Task: estimate the r2SCAN result for CsF₃Ru (space group P4/mmm, #123).
Answer: largest atomic magnetic moment 2.75 Bohr magnetons, μ_0M 0.00 T and E(lowest non-FM order) − E(FM) -209 meV per magnetic atom

Task: estimate the r2SCAN result for As₂SrTc₂ (space group I4/mmm, #139).
Answer: largest atomic magnetic moment 0.81 Bohr magnetons, μ_0M 0.20 T, modulus of the electron spin polarization P(E_F) 6 % and E(lowest non-FM order) − E(FM) 1.2 meV per magnetic atom

Task: estimate the r2SCAN+U result for FeNa₃O₅Pt (space group C2/m, #12) (remark: the magnetic order is undecided).
Answer: largest atomic magnetic moment 3.98 Bohr magnetons, μ_0M 0.52 T and E(lowest non-FM order) − E(FM) 0.0 meV per magnetic atom

Q: What does r2SCAN give for CmBO₃ (space group P2₁/m, #11)?
A: The largest atomic magnetic moment is 6.42 Bohr magnetons, the μ_0M is 0.00 T and the E(lowest non-FM order) − E(FM) is -5 meV per magnetic atom.

Task: estimate the PBE result for CrMnB2 (space group Pmc21).
Answer: largest atomic magnetic moment 1.71 Bohr magnetons, μ_0M 0.77 T, modulus of the electron spin polarization P(E_F) 12 % and E(lowest non-FM order) − E(FM) 18 meV per magnetic atom

Q: What does r2SCAN+rVV10 give for KCu2F4 (space group P-1) (remark: the magnetic order is undecided)?
A: The largest atomic magnetic moment is 0.44 Bohr magnetons, the μ_0M is 0.11 T, the modulus of the electron spin polarization P(E_F) is 100 % and the E(lowest non-FM order) − E(FM) is 0.0 meV per magnetic atom.

Task: estimate the r2SCAN result for Mn2Co3Ge (space group Immm).
Answer: largest atomic magnetic moment 3.14 Bohr magnetons, μ_0M 1.52 T, modulus of the electron spin polarization P(E_F) 97 % and E(lowest non-FM order) − E(FM) 38 meV per magnetic atom

Q: What does r2SCAN+U give for F₁₅Tc₂V₃ (space group P1, #1)?
A: The largest atomic magnetic moment is 2.07 Bohr magnetons, the μ_0M is 0.08 T and the modulus of the electron spin polarization P(E_F) is 100 %.

Q: What does r2SCAN give for Ca₉Mn₇O₄₈Tc₁₆ (space group R3, #146)?
A: The largest atomic magnetic moment is 4.12 Bohr magnetons, the μ_0M is 0.45 T and the E(lowest non-FM order) − E(FM) is -199.7 meV per magnetic atom.

Q: What does r2SCAN+rVV10 give for Be₂C₂Mn (space group P3̄m1, #164)?
A: The largest atomic magnetic moment is 2.47 Bohr magnetons, the μ_0M is 0.00 T, the modulus of the electron spin polarization P(E_F) is 0.0 % and the E(lowest non-FM order) − E(FM) is -30 meV per magnetic atom.

Task: estimate the r2SCAN result for AsLiRhTi (space group F4̄3m, #216).
Answer: largest atomic magnetic moment 0.76 Bohr magnetons, μ_0M 0.20 T, modulus of the electron spin polarization P(E_F) 87 % and E(lowest non-FM order) − E(FM) 24.8 meV per magnetic atom

Task: estimate the r2SCAN result for Ca2YRuO6 (space group P21).
Answer: largest atomic magnetic moment 1.58 Bohr magnetons, μ_0M 0.00 T and E(lowest non-FM order) − E(FM) -14 meV per magnetic atom

Q: What does r2SCAN+rVV10 give for Rb2LiVCl6 (space group P-3m1) (remark: the magnetic order is undecided)?
A: The largest atomic magnetic moment is 1.71 Bohr magnetons and the μ_0M is 0.00 T.

Task: estimate the r2SCAN result for GdNpO₄ (space group P4/mmm, #123) (remark: the magnetic order is undecided).
Answer: largest atomic magnetic moment 6.87 Bohr magnetons, μ_0M 1.36 T and E(lowest non-FM order) − E(FM) 0.0 meV per magnetic atom

Task: estimate the r2SCAN result for Co₂Fe₂O₁₁Sr₄ (space group Pmm2, #25).
Answer: largest atomic magnetic moment 3.56 Bohr magnetons and μ_0M 0.00 T

Task: estimate the r2SCAN result for F₆TlW (space group R3̄m, #166) (remark: the magnetic order is undecided).
Answer: largest atomic magnetic moment 0.43 Bohr magnetons, μ_0M 0.09 T and E(lowest non-FM order) − E(FM) 0.0 meV per magnetic atom